Relaxed structures from a DFT study of Co on Al's site in Al7BN8 (Cm)

They can include metastable forms and reference structures, such as a clean host or a free molecule. Learned potentials proposed many of the starting structures, and made any amorphous part.

A periodic cell (Al104B15CoN120, charge -2, atomic moments summing to 2 μB), relaxed in r2SCAN with forces of up to 0.10 eV/Å left:
240
Lattice="9.7746 -9.1373 5.2844 -9.7746 -9.1373 -5.2844 4.8652 -9.1373 -10.5552" pbc="T T T"
Al -4.798 -16.734 -13.152
Al 0.058 -22.85 -13.138
Al 0.054 -19.786 -13.142
N -1.848 -19.706 -13.076
Al 0.022 -16.778 -13.133
Al 0.039 -13.698 -13.138
N -1.825 -16.966 -12.855
N 0.812 -21.321 -12.292
N 0.659 -18.288 -12.265
Al -2.398 -15.252 -12.338
N -4.245 -15.219 -12.263
N 0.807 -15.232 -12.295
B -2.429 -18.246 -12.235
N 2.97 -21.31 -10.682
N 2.967 -15.229 -10.678
N -1.917 -12.168 -10.664
N 3.118 -24.337 -10.552
N -1.92 -18.306 -10.606
Al -0.026 -18.279 -10.557
Al -4.894 -15.225 -10.561
Al -0.019 -12.179 -10.557
Al 0.119 -21.318 -10.534
N 3.127 -18.269 -10.535
N -1.777 -15.211 -10.547
Al 0.091 -15.229 -10.548
N 3.127 -12.187 -10.539
Al 2.476 -16.781 -9.652
Al -2.398 -16.711 -9.658
Al -2.404 -13.733 -9.655
Al 2.481 -13.673 -9.652
Al 2.497 -10.688 -9.654
N 5.333 -25.914 -9.632
Al 2.493 -22.87 -9.647
N 5.475 -22.809 -9.633
N 0.609 -19.773 -9.631
Al 2.488 -19.763 -9.648
N 5.482 -19.817 -9.634
N 0.596 -16.774 -9.64
N -4.283 -16.723 -9.634
N 5.487 -16.723 -9.638
N -4.285 -13.723 -9.635
N 0.601 -13.682 -9.641
N 5.487 -13.733 -9.638
N 0.612 -10.685 -9.637
N 5.484 -10.639 -9.634
Al 4.956 -22.86 -7.859
Al 0.065 -19.812 -7.856
Al 4.952 -19.786 -7.855
Al 9.829 -19.809 -7.854
Al 4.948 -16.762 -7.859
Al 0.06 -16.737 -7.863
Al 9.833 -16.741 -7.854
Al -4.818 -13.686 -7.86
Al 0.062 -13.712 -7.865
Al 4.95 -13.69 -7.861
Al -4.829 -10.657 -7.852
Al 4.964 -10.658 -7.857
Al 0.071 -10.643 -7.862
N 3.031 -22.965 -7.798
N 7.911 -22.657 -7.76
N 7.917 -19.902 -7.796
N 3.031 -19.671 -7.8
N 3.029 -16.875 -7.808
N -1.857 -16.619 -7.798
N 7.915 -16.624 -7.8
N -1.856 -13.825 -7.8
N 7.914 -13.838 -7.798
N 3.031 -13.578 -7.809
N -6.743 -10.788 -7.815
N 3.036 -10.778 -7.803
N -1.844 -10.532 -7.803
N 3.024 -7.473 -7.766
N 0.655 -21.32 -6.988
Al 2.497 -21.324 -6.983
N 5.695 -21.311 -7.008
B 7.339 -21.323 -6.995
N 10.42 -21.32 -6.989
N 0.811 -18.273 -7.018
B 2.447 -18.277 -7
N 5.539 -18.27 -6.993
Al 7.383 -18.269 -6.975
N 10.58 -18.275 -7.016
N -4.07 -15.224 -7.017
B -2.437 -15.224 -7
N 0.65 -15.224 -7
Al 2.492 -15.226 -6.994
N 5.702 -15.228 -7.018
B 7.339 -15.225 -7.001
N 10.419 -15.227 -6.997
B -7.317 -12.168 -7
N -4.232 -12.174 -6.996
Al -2.392 -12.174 -6.986
N 0.817 -12.178 -7.021
B 2.452 -12.167 -7.007
N 5.538 -12.184 -6.993
Al 7.382 -12.183 -6.981
N -4.047 -9.131 -7.018
B -2.43 -9.132 -6.999
N 0.66 -9.138 -6.99
Al 2.504 -9.127 -6.978
N 5.695 -9.141 -6.991
N 2.974 -18.274 -5.411
N 12.739 -18.289 -5.417
N -1.912 -15.224 -5.4
N 7.874 -15.231 -5.399
N -6.797 -12.183 -5.406
N 2.978 -12.172 -5.418
N -1.894 -9.133 -5.401
N 2.976 -6.086 -5.385
N 3.131 -21.317 -5.256
Al 5.009 -21.314 -5.254
Al 0.122 -18.273 -5.258
Al 4.876 -18.269 -5.276
Al -0.011 -15.224 -5.282
N 3.132 -15.225 -5.274
Al 5.011 -15.227 -5.259
Al 9.782 -15.232 -5.27
Al -4.902 -12.164 -5.279
N -1.749 -12.176 -5.263
Al 0.125 -12.176 -5.263
Al 4.879 -12.185 -5.279
N -6.606 -9.168 -5.292
Al -9.75 -9.123 -5.282
Al -4.785 -9.132 -5.257
Al -0.002 -9.132 -5.276
Al 5.011 -9.137 -5.25
Al 0.127 -6.09 -5.253
N 8.029 -18.267 -5.25
Al 9.915 -18.266 -5.248
N 8.016 -12.189 -5.247
N 3.131 -9.136 -5.245
N 0.608 -19.822 -4.363
Al 2.491 -19.827 -4.363
N 5.493 -19.764 -4.352
Al 7.377 -19.756 -4.36
Al -2.391 -16.783 -4.365
N 5.506 -16.773 -4.363
Al 7.387 -16.779 -4.361
N 0.605 -16.722 -4.37
Al 2.49 -16.717 -4.375
N 10.418 -16.723 -4.351
Al 12.338 -16.712 -4.36
N -4.276 -13.674 -4.365
Al -2.394 -13.662 -4.371
N 0.607 -13.724 -4.372
Al 2.489 -13.724 -4.395
N 5.506 -13.683 -4.363
Al 7.385 -13.681 -4.362
N -4.253 -10.684 -4.359
Al -2.388 -10.684 -4.37
Al -7.27 -10.574 -4.368
N 0.616 -10.632 -4.357
Al 2.497 -10.627 -4.361
N -4.266 -7.593 -4.356
Al -2.4 -7.583 -4.368
N 0.619 -7.637 -4.354
Al 2.499 -7.642 -4.362
N 0.615 -4.542 -4.354
Al 2.497 -4.533 -4.363
N 10.381 -13.726 -4.348
N 5.484 -10.693 -4.344
Al 7.369 -10.71 -4.339
Co -7.153 -7.413 -4.218
Al 0.08 -16.756 -2.577
Al 9.865 -16.76 -2.579
Al 4.955 -16.741 -2.579
N 3.049 -16.636 -2.566
N 3.045 -13.782 -2.592
Al 0.073 -13.691 -2.585
Al 4.954 -13.722 -2.582
Al 9.845 -13.694 -2.571
Al 0.079 -10.673 -2.578
Al 4.951 -10.655 -2.568
Al 0.072 -7.601 -2.58
Al 4.959 -7.623 -2.576
Al 0.072 -4.577 -2.578
N -1.844 -16.874 -2.528
N 7.943 -16.872 -2.521
N -1.845 -13.57 -2.533
N 7.928 -13.581 -2.514
N -1.833 -10.78 -2.527
N 7.92 -10.794 -2.501
N 3.036 -10.529 -2.511
N 3.043 -7.736 -2.516
N -1.839 -7.49 -2.524
N -1.843 -4.695 -2.525
N 3.042 -4.447 -2.521
N 0.812 -15.215 -1.762
N 0.661 -18.271 -1.729
Al 2.506 -18.244 -1.676
Al -2.376 -15.221 -1.709
B 2.465 -15.184 -1.733
N 5.558 -15.232 -1.721
Al 7.391 -15.232 -1.697
N 10.589 -15.224 -1.722
B 12.225 -15.238 -1.711
B -2.425 -12.179 -1.723
N 0.664 -12.181 -1.718
Al 2.507 -12.193 -1.691
N 5.705 -12.187 -1.726
B 7.337 -12.188 -1.704
Al -2.378 -9.138 -1.707
N 0.825 -9.134 -1.738
B 2.457 -9.139 -1.716
N 5.542 -9.137 -1.712
Al 7.383 -9.136 -1.7
B -2.436 -6.093 -1.725
N 0.663 -6.09 -1.716
Al 2.504 -6.088 -1.703
Al -2.38 -3.046 -1.709
N 0.823 -3.045 -1.74
N 3.009 -15.085 -0.311
N 7.867 -12.189 -0.111
N 2.983 -9.137 -0.118
Al 0.163 -15.241 0.026
Al 4.838 -15.242 -0.003
N 8.028 -15.229 0.032
Al 0.01 -12.188 0.002
N 3.126 -12.189 0.042
Al 4.994 -12.198 0.032
Al 9.765 -12.185 0.011
Al 0.136 -9.137 0.021
Al 4.881 -9.141 0.005
N 8.018 -9.138 0.026
Al -0.001 -6.088 -0.001
N 3.139 -6.091 0.023
Al 5.015 -6.087 0.025
Al 0.144 -3.038 0.022
Al 2.502 -13.761 0.927
N 5.495 -13.74 0.926
Al 7.368 -13.746 0.918
Al 2.499 -10.704 0.92
N 5.501 -10.639 0.92
Al 7.38 -10.633 0.916
Al 2.502 -7.582 0.912
N 5.5 -7.639 0.919
Al 2.503 -4.59 0.909
Al 9.853 -10.641 2.706
N 7.932 -10.541 2.753
B 7.35 -9.14 3.568

A periodic cell (Al104B15CoN120, charge -3, atomic moments summing to 1.2 μB), relaxed in r2SCAN:
240
Lattice="9.7746 -9.1373 5.2844 -9.7746 -9.1373 -5.2844 4.8652 -9.1373 -10.5552" pbc="T T T"
Al -0.029 -16.757 -13.166
Al -4.772 -16.736 -13.154
Al -0.005 -13.717 -13.154
Al 0.057 -22.848 -13.142
Al 0.048 -19.779 -13.148
N -1.853 -19.736 -13.075
N -1.85 -17.042 -12.827
Al -2.379 -15.255 -12.437
N 0.808 -21.318 -12.297
N 0.65 -18.275 -12.281
N -4.241 -15.215 -12.267
N 0.813 -15.232 -12.3
B -2.439 -18.278 -12.228
N 2.97 -21.307 -10.69
N 2.969 -15.229 -10.68
N 3.126 -24.335 -10.561
N -1.929 -18.327 -10.587
Al -0.037 -18.278 -10.574
Al -4.885 -15.224 -10.572
N -1.781 -15.211 -10.581
Al 0.082 -15.229 -10.567
Al -0.027 -12.177 -10.568
N -1.923 -12.145 -10.645
Al 0.117 -21.319 -10.539
N 3.122 -18.267 -10.544
N 3.124 -12.188 -10.549
Al 2.504 -22.87 -9.652
Al 2.485 -19.762 -9.659
N 0.59 -16.774 -9.651
Al 2.468 -16.779 -9.663
Al -2.4 -16.709 -9.687
Al -2.405 -13.734 -9.682
N 0.595 -13.682 -9.652
Al 2.474 -13.673 -9.664
Al 2.498 -10.686 -9.665
N 5.343 -25.908 -9.634
N 5.471 -22.804 -9.635
N 0.606 -19.772 -9.64
N 5.477 -19.813 -9.636
N -4.287 -16.726 -9.64
N 5.486 -16.723 -9.641
N -4.288 -13.719 -9.64
N 5.485 -13.732 -9.643
N 0.612 -10.683 -9.647
N 5.48 -10.639 -9.636
Al 4.967 -22.854 -7.86
Al 0.062 -19.814 -7.866
Al 4.945 -19.778 -7.858
Al 9.821 -19.812 -7.859
Al 4.941 -16.758 -7.865
Al 0.051 -16.737 -7.877
Al 9.833 -16.741 -7.857
Al -4.819 -13.684 -7.867
Al 0.054 -13.712 -7.878
Al 4.944 -13.693 -7.867
Al -4.837 -10.65 -7.85
Al 4.957 -10.668 -7.86
Al 0.071 -10.64 -7.872
N 3.032 -22.963 -7.799
N 7.912 -19.867 -7.796
N 3.023 -19.666 -7.809
N 3.022 -16.873 -7.818
N -1.865 -16.618 -7.811
N 7.913 -16.616 -7.803
N -1.862 -13.827 -7.812
N 7.912 -13.846 -7.8
N 3.025 -13.579 -7.82
N -6.75 -10.783 -7.813
N 3.029 -10.782 -7.811
N -1.844 -10.527 -7.805
N 3.03 -7.472 -7.767
N 7.885 -22.562 -7.716
N 0.654 -21.318 -6.994
Al 2.498 -21.322 -6.987
N 5.677 -21.29 -7.002
B 7.334 -21.299 -6.988
N 10.41 -21.328 -7
N 0.804 -18.272 -7.029
B 2.441 -18.279 -7.01
N 5.533 -18.26 -6.993
Al 7.379 -18.254 -6.975
N 10.577 -18.276 -7.02
N -4.074 -15.224 -7.023
B -2.441 -15.224 -7.013
N 0.642 -15.225 -7.012
Al 2.483 -15.225 -7.007
N 5.699 -15.228 -7.02
B 7.34 -15.226 -7.007
N 10.42 -15.226 -7.002
B -7.319 -12.161 -7
N -4.236 -12.172 -7.001
Al -2.395 -12.173 -6.997
N 0.811 -12.178 -7.032
B 2.448 -12.165 -7.017
N 5.532 -12.194 -6.993
Al 7.377 -12.198 -6.981
N 5.676 -9.163 -6.985
N -4.046 -9.131 -7.022
B -2.43 -9.131 -6.999
N 0.665 -9.138 -6.998
Al 2.51 -9.125 -6.983
N 2.968 -18.274 -5.423
N 12.742 -18.287 -5.424
N -1.919 -15.224 -5.407
N 7.876 -15.231 -5.401
N -6.803 -12.178 -5.41
N 2.973 -12.172 -5.432
N -1.883 -9.136 -5.408
N 2.981 -6.085 -5.389
N 3.125 -21.311 -5.257
Al 5.004 -21.306 -5.254
Al 0.114 -18.275 -5.269
Al 4.87 -18.263 -5.277
Al 9.914 -18.263 -5.252
Al -0.019 -15.224 -5.293
N 3.125 -15.225 -5.288
Al 5.005 -15.228 -5.261
Al 9.786 -15.232 -5.272
Al -4.909 -12.161 -5.283
N -1.754 -12.176 -5.273
Al 0.119 -12.174 -5.275
Al 4.874 -12.193 -5.279
N -6.609 -9.145 -5.283
Al -4.794 -9.128 -5.258
Al 0.004 -9.133 -5.283
Al 0.131 -6.09 -5.257
N 8.026 -18.259 -5.249
N 8.012 -12.199 -5.245
N 3.126 -9.14 -5.244
Al 5.006 -9.145 -5.249
N 0.603 -19.819 -4.368
Al 2.485 -19.823 -4.362
Al 7.371 -19.745 -4.355
Al -2.397 -16.784 -4.373
N 5.504 -16.769 -4.362
Al 7.384 -16.774 -4.359
N 0.596 -16.724 -4.384
Al 2.481 -16.72 -4.392
N 10.425 -16.722 -4.356
Al 12.355 -16.708 -4.364
N -4.283 -13.675 -4.372
Al -2.4 -13.66 -4.378
N 0.598 -13.723 -4.388
Al 2.481 -13.721 -4.413
N 5.504 -13.689 -4.361
Al 7.381 -13.689 -4.359
N 10.385 -13.726 -4.352
N -4.254 -10.687 -4.365
Al -2.391 -10.681 -4.378
N 0.615 -10.635 -4.363
Al 2.496 -10.632 -4.361
Al -7.271 -10.545 -4.36
N -4.239 -7.611 -4.369
Al -2.394 -7.585 -4.372
N 0.623 -7.638 -4.358
Al 2.503 -7.64 -4.367
N 0.619 -4.541 -4.358
Al 2.5 -4.533 -4.367
N 5.484 -19.754 -4.349
N 5.476 -10.703 -4.341
Al 7.362 -10.722 -4.333
Co -7.061 -7.234 -4.136
Al 0.07 -16.758 -2.59
Al 9.868 -16.758 -2.584
Al 4.947 -16.735 -2.574
N 3.041 -16.642 -2.595
N 3.039 -13.767 -2.625
Al 0.066 -13.688 -2.597
Al 4.944 -13.73 -2.576
Al 9.845 -13.696 -2.575
Al 0.075 -10.673 -2.583
Al 4.944 -10.662 -2.565
Al 0.075 -7.6 -2.583
Al 4.96 -7.624 -2.583
Al 0.071 -4.576 -2.583
N -1.853 -16.876 -2.539
N 7.945 -16.868 -2.522
N -1.852 -13.567 -2.543
N 7.927 -13.586 -2.514
N -1.836 -10.777 -2.534
N 7.918 -10.801 -2.5
N 3.031 -10.533 -2.508
N 3.044 -7.736 -2.52
N -1.829 -7.489 -2.528
N -1.839 -4.695 -2.531
N 3.043 -4.447 -2.525
N 0.794 -15.217 -1.79
B 2.45 -15.191 -1.768
N 0.656 -18.269 -1.736
Al 2.503 -18.224 -1.663
Al -2.373 -15.22 -1.714
N 5.548 -15.234 -1.705
Al 7.379 -15.234 -1.69
N 10.591 -15.223 -1.727
B 12.232 -15.238 -1.715
B -2.429 -12.175 -1.729
N 0.658 -12.181 -1.724
Al 2.502 -12.208 -1.683
N 5.703 -12.191 -1.726
B 7.333 -12.191 -1.702
Al -2.39 -9.13 -1.718
N 0.824 -9.134 -1.742
B 2.455 -9.145 -1.717
N 5.539 -9.139 -1.717
Al 7.379 -9.137 -1.712
B -2.442 -6.094 -1.733
N 0.665 -6.089 -1.719
Al 2.505 -6.087 -1.709
Al -2.392 -3.052 -1.718
N 0.82 -3.044 -1.745
N 2.987 -15.086 -0.387
N 7.87 -12.191 -0.113
N 2.979 -9.14 -0.121
Al 0.036 -18.251 0.003
Al 4.795 -15.254 0.033
Al 0.188 -15.24 0.019
N 8.036 -15.228 0.03
Al 0.014 -12.19 0.001
Al 4.982 -12.206 0.032
Al 9.765 -12.186 0.007
Al 0.132 -9.137 0.015
Al 4.876 -9.145 0
N 8.011 -9.139 0.017
Al -0.003 -6.088 -0.005
N 3.135 -6.09 0.02
Al 5.011 -6.087 0.018
Al 0.142 -3.035 0.017
N 3.118 -12.208 0.051
N 5.498 -13.734 0.92
Al 7.36 -13.749 0.916
Al 2.496 -10.716 0.923
N 5.496 -10.64 0.914
Al 7.374 -10.637 0.909
Al 2.501 -7.584 0.908
N 5.494 -7.639 0.914
Al 2.502 -4.586 0.905
Al 2.517 -13.829 0.965
Al 9.848 -10.64 2.703
N 7.927 -10.543 2.746
B 7.348 -9.142 3.562

A periodic cell (Al104B15CoN120, charge -1, atomic moments summing to 2.7 μB), relaxed in r2SCAN with forces of up to 0.13 eV/Å left:
240
Lattice="9.7746 -9.1373 5.2844 -9.7746 -9.1373 -5.2844 4.8652 -9.1373 -10.5552" pbc="T T T"
Al -4.909 -18.272 -15.837
Al 0.057 -22.855 -13.138
Al 0.056 -19.789 -13.138
N -1.854 -19.687 -13.075
Al 0.033 -16.778 -13.13
Al -4.826 -16.742 -13.136
Al 0.052 -13.706 -13.14
N -1.842 -16.919 -12.935
N 0.81 -21.324 -12.292
N 0.653 -18.286 -12.266
B -2.428 -18.244 -12.251
N -4.239 -15.229 -12.267
Al -2.396 -15.249 -12.257
N 0.808 -15.235 -12.293
N 2.968 -21.316 -10.678
N 2.968 -15.231 -10.677
N -1.914 -12.183 -10.679
N -1.915 -18.289 -10.634
Al -0.018 -18.277 -10.553
Al -4.898 -15.229 -10.554
Al 4.866 -15.229 -10.553
Al -0.015 -12.186 -10.558
N 3.111 -24.35 -10.544
Al 0.118 -21.32 -10.535
N 3.127 -18.274 -10.533
N -1.764 -15.22 -10.519
Al 0.11 -15.233 -10.538
N 3.125 -12.186 -10.537
N 5.357 -25.913 -9.629
Al 2.485 -22.872 -9.644
N 5.484 -22.814 -9.635
N 0.607 -19.774 -9.633
Al 2.486 -19.765 -9.644
N 5.484 -19.821 -9.633
N 0.605 -16.778 -9.635
Al 2.484 -16.785 -9.645
N -4.279 -16.725 -9.631
Al -2.396 -16.718 -9.638
N 5.487 -16.725 -9.633
N -4.282 -13.728 -9.634
Al -2.401 -13.734 -9.64
N 0.604 -13.684 -9.639
Al 2.485 -13.675 -9.647
N 5.485 -13.734 -9.633
N 0.605 -10.689 -9.639
Al 2.488 -10.694 -9.647
N 5.485 -10.636 -9.633
Al 4.952 -22.863 -7.858
Al 0.068 -19.811 -7.857
Al 4.952 -19.788 -7.854
Al 9.832 -19.814 -7.854
Al 4.952 -16.764 -7.854
Al 0.066 -16.74 -7.858
Al 9.834 -16.741 -7.854
Al -4.819 -13.691 -7.856
Al 0.068 -13.717 -7.861
Al 4.953 -13.692 -7.854
Al -4.822 -10.665 -7.854
Al 4.956 -10.662 -7.853
Al 0.071 -10.647 -7.86
N 3.031 -22.967 -7.798
N 7.911 -22.725 -7.797
N 7.916 -19.925 -7.795
N 3.035 -19.674 -7.798
N 3.034 -16.877 -7.8
N -1.851 -16.625 -7.792
N 7.917 -16.63 -7.795
N -1.85 -13.826 -7.795
N 7.915 -13.836 -7.792
N 3.035 -13.581 -7.803
N -6.738 -10.79 -7.815
N 3.033 -10.785 -7.801
N -1.845 -10.536 -7.805
N 3.019 -7.482 -7.781
N 0.654 -21.321 -6.992
Al 2.495 -21.322 -6.98
N 5.697 -21.325 -7.012
B 7.328 -21.328 -6.996
N 10.417 -21.327 -6.992
N 0.817 -18.275 -7.015
B 2.448 -18.276 -6.997
N 5.537 -18.276 -6.99
Al 7.378 -18.277 -6.976
N 10.579 -18.277 -7.014
N -4.065 -15.226 -7.015
B -2.434 -15.226 -6.995
N 0.654 -15.228 -6.996
Al 2.495 -15.228 -6.984
N 5.701 -15.23 -7.011
B 7.333 -15.231 -6.993
N 10.419 -15.229 -6.992
B -7.318 -12.179 -7
N -4.23 -12.179 -6.994
Al -2.39 -12.177 -6.983
N 0.818 -12.182 -7.018
B 2.45 -12.18 -7.001
N 5.536 -12.181 -6.99
Al 7.378 -12.182 -6.978
N -4.051 -9.135 -7.021
B -2.43 -9.135 -7.002
N 0.658 -9.138 -6.993
Al 2.5 -9.135 -6.979
N 5.696 -9.137 -6.997
N 2.978 -18.274 -5.402
N 12.73 -18.287 -5.406
N -1.906 -15.227 -5.397
N 7.867 -15.231 -5.395
N -6.794 -12.191 -5.402
N 2.977 -12.179 -5.406
N -1.901 -9.134 -5.401
N 2.976 -6.089 -5.391
N 3.133 -21.319 -5.255
Al 5.01 -21.319 -5.252
Al 0.128 -18.273 -5.256
Al 4.878 -18.274 -5.272
N 8.022 -18.276 -5.253
Al 9.904 -18.273 -5.251
Al -0.006 -15.228 -5.279
N 3.135 -15.229 -5.261
Al 5.012 -15.229 -5.252
Al 9.77 -15.233 -5.271
Al -4.896 -12.173 -5.278
N -1.747 -12.18 -5.259
Al 0.128 -12.179 -5.26
Al 4.878 -12.183 -5.275
N -6.597 -9.192 -5.296
Al -4.76 -9.139 -5.26
Al -0.005 -9.135 -5.278
N 3.133 -9.135 -5.25
Al 0.127 -6.092 -5.254
N 8.016 -12.188 -5.249
Al 5.011 -9.138 -5.247
N 0.609 -19.824 -4.36
Al 2.491 -19.828 -4.365
N 5.495 -19.771 -4.351
Al 7.377 -19.764 -4.363
Al -2.389 -16.785 -4.367
N 5.501 -16.778 -4.357
Al 7.381 -16.785 -4.363
N 0.61 -16.725 -4.36
Al 2.494 -16.718 -4.365
N 10.397 -16.727 -4.354
Al 12.296 -16.719 -4.36
N -4.273 -13.676 -4.362
Al -2.392 -13.669 -4.369
N 0.61 -13.727 -4.365
Al 2.492 -13.733 -4.379
N 5.499 -13.681 -4.357
Al 7.379 -13.678 -4.362
N 10.377 -13.731 -4.352
N -4.256 -10.688 -4.356
Al -2.385 -10.69 -4.367
Al 7.374 -10.703 -4.35
Al -7.269 -10.608 -4.367
N 0.616 -10.633 -4.358
Al 2.497 -10.626 -4.364
N -4.275 -7.589 -4.355
Al -2.398 -7.581 -4.367
N 0.615 -7.64 -4.356
Al 2.496 -7.644 -4.362
N 0.612 -4.543 -4.355
Al 2.494 -4.535 -4.363
N 5.491 -10.69 -4.346
Co -7.276 -7.609 -4.337
Al 0.079 -16.759 -2.575
Al 9.854 -16.763 -2.578
Al 4.956 -16.742 -2.577
N 3.043 -13.801 -2.555
Al 0.075 -13.691 -2.583
Al 4.957 -13.718 -2.578
Al 9.842 -13.694 -2.573
Al 0.078 -10.67 -2.579
Al 4.955 -10.65 -2.57
Al 0.075 -7.601 -2.578
Al 4.958 -7.624 -2.571
Al 0.074 -4.58 -2.577
N -1.843 -16.878 -2.526
N 7.935 -16.875 -2.521
N 3.044 -16.627 -2.536
N -1.843 -13.576 -2.529
N 7.927 -13.582 -2.515
N -1.836 -10.785 -2.522
N 7.925 -10.789 -2.508
N 3.039 -10.527 -2.519
N 3.041 -7.736 -2.516
N -1.84 -7.491 -2.523
N -1.843 -4.696 -2.525
N 3.04 -4.445 -2.52
N 0.662 -18.274 -1.718
Al 2.507 -18.264 -1.694
Al -2.379 -15.226 -1.711
N 0.815 -15.219 -1.746
B 2.465 -15.196 -1.712
N 5.55 -15.231 -1.717
Al 7.386 -15.232 -1.699
N 10.59 -15.227 -1.727
B 12.221 -15.231 -1.708
B -2.426 -12.183 -1.721
N 0.665 -12.18 -1.716
Al 2.508 -12.179 -1.703
N 5.711 -12.184 -1.73
B 7.34 -12.186 -1.711
Al -2.378 -9.139 -1.704
N 0.828 -9.135 -1.734
B 2.458 -9.134 -1.716
N 5.547 -9.137 -1.71
Al 7.387 -9.138 -1.696
B -2.431 -6.095 -1.722
N 0.664 -6.091 -1.713
Al 2.505 -6.089 -1.699
Al -2.381 -3.049 -1.706
N 0.824 -3.046 -1.735
N 2.994 -15.13 -0.221
N 7.867 -12.188 -0.113
N 2.985 -9.132 -0.116
Al 0.137 -15.232 0.021
Al 4.855 -15.238 -0.004
N 8.026 -15.231 0.027
Al 0.003 -12.184 0.001
N 3.137 -12.168 0.026
Al 5.011 -12.19 0.025
Al 9.767 -12.185 0.008
Al 0.137 -9.136 0.024
Al 4.884 -9.14 0.005
N 8.025 -9.139 0.029
N 3.141 -6.09 0.028
Al 5.018 -6.089 0.027
Al 0.14 -3.044 0.025
Al 2.503 -13.684 0.897
N 5.499 -13.738 0.923
Al 7.377 -13.745 0.916
Al 2.5 -10.689 0.916
N 5.503 -10.639 0.922
Al 7.384 -10.631 0.916
Al 2.502 -7.58 0.917
N 5.504 -7.64 0.922
Al 2.502 -4.598 0.917
Al 9.852 -10.646 2.706
N 7.932 -10.541 2.758
B 7.346 -9.142 3.562
